DFT results

SrAs$_2$SeS$_3$ [P1, no. 1] was studied in AM05 (remark: doubtful: it includes the strain energy of another functional's geometry), where its mixing energy relative to SrAs$_2$S$_4$ and SrAs$_2$Se$_4$ in the P1 structure equals -3.476 meV atom⁻¹.